Calculated properties

At the rev-vdW-DF2 level, W2SeTe3 (space group Imm2) (Imm2 order with 29% unlike pairs) shows an energy relative to the Imm2 order with 36% unlike pairs of -2.465 meV/atom.